Simulation summary

interstitial C at the metastable form of the coincidence interface of Si-terminated NiSi2(111) with O-terminated α-quartz SiO2(0001) (1 solute per 0.88 nm², 7:4 surface unit cell match, twist angle 19.1°, SiO2 strain 2.4% and 2.4%) was studied in r2SCAN meta-GGA (remark: not checked against measurements; an idealized interface, with no sites tried inside the SiO2; the partner has distorted; the clean interface may be only metastable; the conductor would break within itself first; the fracture surfaces are metastable; the bare oxygen-rich face may have a lower form), where its ΔEFS of an interstitial solute, bulk NiSi2 site to NiSi2 fracture surface (negative if bound) equals -2.90 eV.